Computed values

Task: estimate the DFT-r2SCAN result for Ag₆CdAl in P4/mmm, #123.
Answer: ρ_calc 9.438 g/cc, avg. NN distance r_NN 2.865 Å, unit-cell edge length a 4.113 Å, unit-cell parameter c 8.182 Å and ⟨d⟩ from the Al site to its 12 NNs 2.870 Å

Q: What does DFT-r2SCAN give for Hf2VSi2 in P4/mbm?
A: The ρ_calc is 9.432 g/cc, the avg. NN distance r_NN is 2.525 Å, the unit-cell edge length a is 6.592 Å, the unit-cell parameter c is 3.760 Å and the ⟨d⟩ from the V site to its 4 NNs is 2.592 Å.

Q: What does DFT-r2SCAN give for cubic perovskite PbVO₃?
A: The ρ_calc is 8.742 g/cc, the avg. NN distance r_NN is 2.098 Å, the unit-cell edge length a is 3.874 Å and the ⟨d⟩ from the Pb site to its 12 NNs is 2.739 Å.

Task: estimate the DFT-r2SCAN result for HfTa₂Si₂C₅ in R3m, #160.
Answer: ρ_calc 8.391 g/cc, avg. NN distance r_NN 1.974 Å, unit-cell edge length a 3.288 Å, unit-cell parameter c 41.63 Å and ⟨d⟩ from the Ta site to its 4 NNs 2.078 Å

Q: What does DFT-r2SCAN give for Sn₂Pb₁₃Si in P3m1, #156?
A: The ρ_calc is 7.765 g/cc, the avg. NN distance r_NN is 2.920 Å, the unit-cell edge length a is 4.804 Å, the unit-cell parameter c is 31.66 Å and the ⟨d⟩ from the Pb site to its 4 NNs is 2.966 Å.

Task: estimate the DFT-PBEsol result for Ba₇Al₃O₂ in Cmmm, #65.
Answer: ρ_calc 4.808 g/cc, avg. NN distance r_NN 2.851 Å, unit-cell edge length a 5.244 Å, lattice constant b 25.95 Å, unit-cell parameter c 5.453 Å and ⟨d⟩ from the Al site to its 12 NNs 3.717 Å

Q: What does DFT-r2SCAN give for Mg₄ZnS₄Se in R3m, #160?
A: The ρ_calc is 2.713 g/cc, the avg. NN distance r_NN is 2.426 Å, the unit-cell edge length a is 4.002 Å, the unit-cell parameter c is 48.95 Å and the ⟨d⟩ from the Mg site to its 4 NNs is 2.455 Å.

Q: What does rev-vdW-DF2 give for ZrHfSnSe₆ in P3m1, #156?
A: The ρ_calc is 6.237 g/cc, the avg. NN distance r_NN is 2.703 Å, the unit-cell edge length a is 3.785 Å, the unit-cell parameter c is 18.50 Å and the ⟨d⟩ from the Hf site to its 6 NNs is 2.685 Å.

Q: What does DFT-r2SCAN give for BaSrCdLaTe4 in Imma (Imma order with 100% unlike pairs)?
A: The ρ_calc is 5.694 g/cc, the avg. NN distance r_NN is 3.220 Å, the unit-cell edge length a is 9.261 Å, the lattice constant b is 13.30 Å and the unit-cell parameter c is 9.346 Å.

Q: What does DFT-PBEsol give for PbRuO₃ in Pnma, #62 (at 6 GPa)?
A: The ρ_calc is 10.11 g/cc, the avg. NN distance r_NN is 2.063 Å and the relative change in volume ΔV/V_0 is -3.126 %.

Q: What does DFT-r2SCAN give for IrPTe in Pmn2₁, #31?
A: The ρ_calc is 10.07 g/cc, the avg. NN distance r_NN is 2.443 Å, the unit-cell edge length a is 3.852 Å, the lattice constant b is 4.947 Å, the unit-cell parameter c is 6.070 Å and the ⟨d⟩ from the P site to its 4 NNs is 2.452 Å.

Q: What does DFT-r2SCAN give for NbSnSi₆C₄Ge₄ in Amm2, #38?
A: The ρ_calc is 4.685 g/cc, the avg. NN distance r_NN is 2.060 Å, the unit-cell edge length a is 6.374 Å, the lattice constant b is 7.478 Å, the unit-cell parameter c is 10.69 Å and the ⟨d⟩ from the Nb site to its 4 NNs is 2.399 Å.

Task: estimate the DFT-r2SCAN result for TaNiSi3 in Cmmm.
Answer: ρ_calc 7.621 g/cc, avg. NN distance r_NN 2.264 Å, unit-cell edge length a 3.821 Å, lattice constant b 20.19 Å, unit-cell parameter c 3.660 Å and ⟨d⟩ from the Ta site to its 14 NNs 2.919 Å

Task: estimate the DFT-r2SCAN result for Bi₂S₃ in P4̄2₁c, #114.
Answer: ρ_calc 5.683 g/cc, avg. NN distance r_NN 2.637 Å, unit-cell edge length a 9.352 Å, unit-cell parameter c 6.871 Å and mean first-shell distance at the S site 2.726 Å
Measurements on Bi2S3 (Pnma) find a density of 6.73 g/cm³.

Task: estimate the DFT-PBEsol result for Hf₂FeAl in P4/mmm, #123.
Answer: ρ_calc 10.91 g/cc, avg. NN distance r_NN 2.747 Å, unit-cell edge length a 3.178 Å and ⟨d⟩ from the Al site to its 12 NNs 2.988 Å

Q: What does DFT-PBEsol give for Co₅Al₂ in R3̄m, #166?
A: The ρ_calc is 7.456 g/cc, the avg. NN distance r_NN is 2.411 Å, the unit-cell edge length a is 3.943 Å, the unit-cell parameter c is 17.30 Å and the mean first-shell distance at the Co site is 2.549 Å.

Q: What does rev-vdW-DF2 give for VPt3Se6Te2 in P3m1?
A: The ρ_calc is 8.653 g/cc, the avg. NN distance r_NN is 2.582 Å, the unit-cell edge length a is 3.808 Å, the unit-cell parameter c is 20.86 Å and the ⟨d⟩ from the V site to its 6 NNs is 2.581 Å.

Task: estimate the DFT-r2SCAN result for TaIr₂Co in Amm2, #38.
Answer: ρ_calc 18.59 g/cc, avg. NN distance r_NN 2.649 Å, unit-cell edge length a 4.349 Å, lattice constant b 5.457 Å, unit-cell parameter c 9.399 Å and ⟨d⟩ from the Ta site to its 12 NNs 2.713 Å

Q: What does r2SCAN+D3(BJ) give for 1T-PdSe₂ (started as octahedral (1T))?
A: The ρ_calc is 7.409 g/cc, the avg. NN distance r_NN is 2.521 Å, the unit-cell edge length a is 3.746 Å, the unit-cell parameter c is 4.875 Å and the d_min(Pd–any atom) is 2.521 Å.
Experiment gives PdSe2 (distorted pyrite-type orthorhombic, Pbca) a density of 6.77 g/cm³.

Task: estimate the DFT-r2SCAN result for Cs₂TaI₆ in P3̄m1, #164.
Answer: ρ_calc 5.071 g/cc, avg. NN distance r_NN 3.075 Å, unit-cell edge length a 8.150 Å, unit-cell parameter c 6.877 Å and mean first-shell distance at the I site 2.794 Å

Task: estimate the HSE06+D3 result for C₁₄H₄Se₁₂ in P2₁, #4.
Answer: ρ_calc 3.272 g/cc, avg. NN distance r_NN 1.490 Å, unit-cell edge length a 6.709 Å, lattice constant b 18.54 Å, unit-cell parameter c 9.667 Å and interaxial angle β in the conventional cell 109.1 °

Task: estimate the DFT-r2SCAN result for AgPd2Zn in Fm-3m (started as I4/mmm).
Answer: ρ_calc 10.65 g/cc, avg. NN distance r_NN 2.694 Å, unit-cell edge length a 6.221 Å and d_min(Pd–any atom) 2.694 Å

Task: estimate the DFT-r2SCAN result for Zr₄NiGa in P4/mcc, #124.
Answer: ρ_calc 7.032 g/cc, avg. NN distance r_NN 2.728 Å, unit-cell edge length a 6.623 Å, unit-cell parameter c 5.312 Å and ⟨d⟩ from the Ni site to its 10 NNs 2.743 Å

Task: estimate the DFT-r2SCAN result for CdMnOS in P4/nmm, #129 (remark: not the ground state).
Answer: ρ_calc 5.151 g/cc, avg. NN distance r_NN 2.333 Å, unit-cell edge length a 3.890 Å, unit-cell parameter c 9.179 Å and ⟨d⟩ from the Mn site to its 4 NNs 2.029 Å